First-principles data

r²SCAN predicts that CuFeO2 in Pna21 has a mass per unit volume of 5.44 g cm⁻³, a ΔE vs. competing phases of 97 meV/atom and a cohesive energy (E_coh) of 4.71 eV/atom. When CuFeO2 (delafossite, R-3m) is measured, the density is 5.41 g/cm³ (natural mineral).

r2SCAN+U gives Rb2CuTi2F12 in P-1 a mass per unit volume of 3.69 g cm⁻³ and a ΔE vs. competing phases of 29 meV/atom.

r²SCAN predicts that Ta5Ni4Os3 in P4/mmm has an atomic volume of 14.4 Å³ per atom.

r²SCAN gives RbAl(SO4)2 in P-3 a formation energy of -2.06 eV/atom.

HSE06 predicts that K2SeS2 in Cmc21 has a calculated minimum direct band gap of 2.01 eV.

r²SCAN gives Ca3Mn5O12 in R3 a net magnetization of 0.00 μB/atom.

r2SCAN+rVV10 predicts that Rb2NaAu3Bi2 in R3m has a shear modulus of elasticity of 9 GPa and an E of 24 GPa.

r²SCAN gives ZnTi(BO3)2 in R-3 a mass per unit volume of 4.21 g cm⁻³, a ΔE vs. competing phases of 37 meV/atom and a cohesive energy (E_coh) of 6.16 eV/atom.

r²SCAN gives orthorhombic Sr₅Cr₄O₉ in Cmmm an atomic volume of 14.4 Å³ per atom.

r²SCAN gives rhombohedral Th₃Be₂Si₂C in R3̄m a formation energy of -0.62 eV/atom.

r²SCAN predicts that orthorhombic Li₅Pd₂ in Ibam has a calculated band gap of 0.00 eV.

r²SCAN gives orthorhombic VRuPt in Cmmm a shear modulus of elasticity of 146.5 GPa and an E of 370 GPa.

r²SCAN predicts that Co2P in Amm2 has a net magnetization of 0.00 μB/atom.

HSE06 predicts that cubic Cs₂SF₆ in Fm3̄m has a calculated minimum direct band gap of 5.25 eV.

r²SCAN gives cubic LaMo₄O₁₂ in Im3̄m (without spin polarization) an atomic volume of 13.4 Å³ per atom.

r2SCAN+rVV10 predicts that Sr3SnSe4 in Fmm2 has a formation energy of -1.90 eV/atom.

r2SCAN+rVV10 predicts that hexagonal Y₂Mn₃Cu in P6₃/mmc has a formation energy of -0.08 eV/atom.

r²SCAN predicts that monoclinic ThGe₂O₆ in C2/m has a calculated minimum direct band gap of 4.63 eV.

r²SCAN predicts that orthorhombic LaEuAl₂O₆ in Imm2 has a mass per unit volume of 6.87 g cm⁻³, a ΔE vs. competing phases of 15 meV/atom, a cohesive energy (E_coh) of 6.47 eV/atom and a density of states at the Fermi energy of 0.08 per eV per atom.

r2SCAN+U gives orthorhombic K₂Co₂O₅ in Aea2 a mass per unit volume of 2.74 g cm⁻³.

r²SCAN predicts that monoclinic Ni₃V₂S₆ in C2/m has a maximum local magnetic moment of 1.36 Bohr magnetons, a μ_0M_s of 0.14 T and an energy of the lowest non-ferromagnetic order relative to the ferromagnetic state of -148 meV per magnetic atom.

r²SCAN predicts that monoclinic NiCo(SeO₃)₂ in P2₁/c has an atomic volume of 11.1 Å³ per atom.

r²SCAN predicts that tetragonal Rb₂HgF₆ in I4/mmm has an atomic volume of 25.0 Å³ per atom.

r2SCAN+U gives hexagonal CrRuCl₆ in P6̄2m a formation energy of -1.06 eV/atom.

r²SCAN predicts that rhombohedral Mn₂TeSe in R3̄m has an atomic volume of 22.2 Å³ per atom.

optB86b-vdW predicts that TaSBr in R3m has a mass per unit volume of 7.36 g cm⁻³ and a ΔE vs. competing phases of 30 meV/atom.

PBE gives tetragonal KCd₄P₃ in P4/mmm a mass per unit volume of 4.72 g cm⁻³, a ΔE vs. competing phases of 45 meV/atom and a cohesive energy (E_coh) of 1.96 eV/atom.

r2SCAN+rVV10 predicts that orthorhombic Na₂S·5H₂O in Cmcm has a net magnetization of 0.00 μB/atom.

r²SCAN predicts that Ti2CuAl5 in P4/mmm has a bulk modulus K of 122 GPa.

r²SCAN predicts that CaMg2F6 in I4/mmm has a mass per unit volume of 3.37 g cm⁻³, a ΔE vs. competing phases of 145 meV/atom and a cohesive energy (E_coh) of 5.02 eV/atom.

r2SCAN+rVV10 predicts that rhombohedral KTl₂Ag₃S₃ in R3̄c has a formation energy of -0.45 eV/atom.

r²SCAN gives triclinic Cs₂Be₂(SO₄)₃ in P1 an atomic volume of 15.9 Å³ per atom.